{"formula": "TiZrHfSe6", "sg": "P312", "xc": "rev-vdW-DF2", "near-Fermi-level density of states (DOS, window half-width ≈ 0.2 eV) [states/eV per atom]": 0.161}
{"formula": "ordered GeSe0.25S0.25Te0.5", "sg": "I-4", "xc": "AM05", "near-Fermi-level density of states (DOS, window half-width ≈ 0.2 eV) [states/eV per atom]": 0.362}
{"formula": "NiIrFeV", "sg": "Pmmm", "case": "(001)-plane biaxial strain: +0.5%", "xc": "DFT-PBEsol", "remark": "doubtful", "near-Fermi-level density of states (DOS, window half-width ≈ 0.2 eV) [states/eV per atom]": 0.597, "mean magnitude of the group velocity on the Fermi surface [10⁵ m/s]": 3.246, "near-EF spin polarization [%]": -45.47, "highest spin magnetic moment among all atomic sites [Bohr magnetons]": 2.102, "ΔE vs. the undeformed cell [meV atom⁻¹]": 0.604, "average in-plane normal stress (+ tensile, − compressive) [GPa]": 1.792}
{"formula": "ordered CuVSe1.5S1.5", "sg": "Pm", "case": "uniaxial strain ∥ [001]: +1.5%, transverse dimensions constant", "xc": "r2SCAN+D3(BJ)", "near-Fermi-level density of states (DOS, window half-width ≈ 0.2 eV) [states/eV per atom]": 0.542, "ΔE vs. the undeformed cell [meV atom⁻¹]": 0.935, "uniaxial stress σ (positive in tension) [GPa]": 1.346}
{"formula": "Nb2Ta2Ti2C3", "sg": "C2/m", "xc": "DFT (LDA)", "near-Fermi-level density of states (DOS, window half-width ≈ 0.2 eV) [states/eV per atom]": 0.598}
{"formula": "IrLa4SeS2", "sg": "P2/m", "case": "uniaxial strain ε = +1.2% along [001]", "xc": "DFT-PBEsol", "near-Fermi-level density of states (DOS, window half-width ≈ 0.2 eV) [states/eV per atom]": 0.741, "ΔE vs. the undeformed cell [meV atom⁻¹]": 0.840, "uniaxial stress σ (positive in tension) [GPa]": 0.938}
{"formula": "Zn2SSe", "sg": "I41/amd", "xc": "DFT-PBEsol", "near-Fermi-level density of states (DOS, window half-width ≈ 0.2 eV) [states/eV per atom]": 0.300}
{"formula": "W2NbS3Te3", "sg": "Cm", "case": "(100)-plane biaxial strain: +2.4%", "xc": "rVV10", "near-Fermi-level density of states (DOS, window half-width ≈ 0.2 eV) [states/eV per atom]": 0.404, "ΔE vs. the undeformed cell [meV atom⁻¹]": 6.336, "average in-plane normal stress (+ tensile, − compressive) [GPa]": 1.720}
{"formula": "CoNi2In", "sg": "P4/mmm", "xc": "PBEsol+SOC", "near-Fermi-level density of states (DOS, window half-width ≈ 0.2 eV) [states/eV per atom]": 1.222, "highest spin magnetic moment among all atomic sites [Bohr magnetons]": 1.622, "maximum magnitude of the site-projected orbital moment [Bohr magnetons]": 0.104}
{"formula": "VZr4B3N2", "sg": "R-3m", "case": "with the lattice vectors of Zr4VC3N2", "xc": "DFT (r2SCAN)", "near-Fermi-level density of states (DOS, window half-width ≈ 0.2 eV) [states/eV per atom]": 0.244}
{"formula": "AuMn5", "sg": "P-62m", "xc": "OFR2", "near-Fermi-level density of states (DOS, window half-width ≈ 0.2 eV) [states/eV per atom]": 1.081, "near-EF spin polarization [%]": -63.76, "highest spin magnetic moment among all atomic sites [Bohr magnetons]": 3.614}
{"formula": "PtTiSi", "sg": "P6_3mc", "xc": "HSEsol", "near-Fermi-level density of states (DOS, window half-width ≈ 0.2 eV) [states/eV per atom]": 0.222}
{"formula": "La3MgO", "sg": "Pm-3m", "case": "P = 2 GPa", "xc": "r2SCAN+rVV10", "near-Fermi-level density of states (DOS, window half-width ≈ 0.2 eV) [states/eV per atom]": 0.704}
{"formula": "Hg3Cs3P2", "sg": "R-3m", "xc": "mTASK", "near-Fermi-level density of states (DOS, window half-width ≈ 0.2 eV) [states/eV per atom]": 0.899}
{"formula": "InNi2U2", "sg": "P4/mbm", "case": "(001)-plane biaxial strain: +2.4%", "xc": "DFT (LDA)", "near-Fermi-level density of states (DOS, window half-width ≈ 0.2 eV) [states/eV per atom]": 2.326, "near-EF spin polarization [%]": 68.41, "highest spin magnetic moment among all atomic sites [Bohr magnetons]": 0.923}
{"formula": "Ga4NAs2P", "sg": "R3m", "case": "P = 5 GPa", "xc": "DFT (LDA)", "near-Fermi-level density of states (DOS, window half-width ≈ 0.2 eV) [states/eV per atom]": 0.062}